Simulation summary

[rev-vdW-DF2//PBE0-D3(BJ)] gas-phase reaction Al(N(CH3)2)(C2H5)2 → Al(N(CH3)2) + CH3CH2CH2CH3 (remark: not checked against measurements): enthalpy change for the reaction at 298 K = 83.1 kJ/mol
[PW6B95-D3(BJ)//ωB97X-D3(BJ)] silyl-transfer reaction Zn(C2H5)2 + Si2H6 → Zn(C2H5)(SiH3) + SiH3CH2CH3 in the gas phase (remark: not checked against measurements): molar reaction enthalpy Δ_rH at T = 298 K = -43.7 kJ/mol
[ωB97M-V//PBE0-D3(BJ)] gas-phase reaction SiH3(tBu) → SiH4 + Me2C=CH2 (remark: not checked against measurements): ΔH(298 K) of reaction = 99.8 kJ/mol, reaction Gibbs free energy at 298 K and 1 bar = 54 kJ/mol, reaction Gibbs free energy at 500 K and 1 bar = 24 kJ/mol, reaction Gibbs free energy at 700 K and 1 bar = -6 kJ/mol
[CCSD(T)//PBE0-D3(BJ)] the gas-phase reaction WF6 + H2 → WHF5 + HF (remark: not checked against measurements): ΔH(298 K) of reaction = 159.5 kJ/mol
[PW6B95-D3(BJ)//ωB97X-D3(BJ)] insertion channel of the gas-phase SiCl2 + HfCl4 reaction leading to Hf(SiCl3)Cl3 (remark: the same calculation in ωB97M-V missed its lab check on transition metals' reaction enthalpies; the bond is only partly broken in the product): molar reaction enthalpy Δ_rH at T = 298 K = -42.5 kJ/mol
[ωB97M-V//ωB97X-D3(BJ)] gas-phase reaction Hf(CH3)2Cp2 + Si(O)(OSiH3)2 → Hf(OSi(OSiH3)2(cyclo[CHCHCHCHCH]))(CH3)2Cp, second reactant: a molecular model of a silanone, which is an Si=O; surface modeled: silica (remark: not checked against measurements): molar reaction enthalpy Δ_rH at T = 298 K = -234.9 kJ/mol, Gibbs free energy of the products relative to the reactants at 100 °C and 1 bar = -170.4 kJ/mol, Gibbs free energy of the products relative to the reactants at 200 °C and 1 bar = -151.8 kJ/mol, Gibbs free energy of the products relative to the reactants at 300 °C and 1 bar = -133.2 kJ/mol, Gibbs free energy of the products relative to the reactants at 400 °C and 1 bar = -114.7 kJ/mol
[rev-vdW-DF2//PBE0-D3(BJ)] gas-phase reaction SiI3N(C(CH3)(NCH3))(CH3) → CH3NC(CH3)NCH2 + SiHI3 (remark: not checked against measurements): enthalpy change for the reaction at 298 K = 203.2 kJ/mol
[CCSD(T)//PBE0-D3(BJ)] gas-phase reaction SiH3(NSi2H6) → SiH(NSi2H6) + H2, NSi2H6: disilylamido: ΔH(298 K) of reaction = 173.9 kJ/mol
[rev-vdW-DF2//PBE0-D3(BJ)] gas-phase reaction CF2CO → CF2 + CO (remark: not checked against measurements): enthalpy change for the reaction at 298 K = 54.1 kJ/mol
[r2SCAN-D4//PBE0-D3(BJ)] gas-phase reaction P(NMe2)3 + HF → PF(NMe2)2 + HNMe2 (remark: not checked against measurements): ΔH(298 K) of reaction = -55.7 kJ/mol
[PBE0-D3(BJ)//ωB97X-D3(BJ)] the gas-phase protolysis SiCl4 + H2O2 → SiCl3OOH + HCl: molar reaction enthalpy Δ_rH at T = 298 K = 1.1 kJ/mol
[rev-vdW-DF2//PBE0-D3(BJ)] gas-phase reaction Hdmap → CH3C(CH2)OH + HN(CH3)2, Hdmap: 1-dimethylamino-2-propanol (remark: not checked against measurements): enthalpy change for the reaction at 298 K = 59.8 kJ/mol
[ωB97M-V//PBE0-D3(BJ)] the gas-phase reaction Ir(C2H4)2Cp → Ir(C2H4)2 + Cp (remark: not checked against measurements): enthalpy change for the reaction at 298 K = 352.6 kJ/mol
[PW6B95-D3(BJ)//ωB97X-D3(BJ)] gas-phase ligand exchange Cu(dmap)2 + SiH2Cl2 → Cu(dmap)Cl + SiH2ClOCH(CH2N(CH3)2)(CH3), dmap: 1-dimethylamino-2-propoxide (remark: not checked against measurements): molar reaction enthalpy Δ_rH at T = 298 K = -40.4 kJ/mol
[PBE0-D3(BJ)//ωB97X-D3(BJ)] homogeneous gas reaction in which In(CH3)3 and AlCl3 swap ligands to yield In(CH3)2Cl and Al(CH3)Cl2 (remark: not checked against measurements): molar reaction enthalpy Δ_rH at T = 298 K = -28.5 kJ/mol
[ωB97M-V//ωB97X-D3(BJ)] the gas-phase ligand exchange TaBr5 + Al(C2H5)3 → Ta(C2H5)Br4 + Al(C2H5)2Br (remark: not checked against measurements): molar reaction enthalpy Δ_rH at T = 298 K = -62.3 kJ/mol, Gibbs free energy of the products relative to the reactants at 100 °C and 1 bar = -66.2 kJ/mol, Gibbs free energy of the products relative to the reactants at 200 °C and 1 bar = -67.6 kJ/mol, Gibbs free energy of the products relative to the reactants at 300 °C and 1 bar = -69.0 kJ/mol, Gibbs free energy of the products relative to the reactants at 400 °C and 1 bar = -70.5 kJ/mol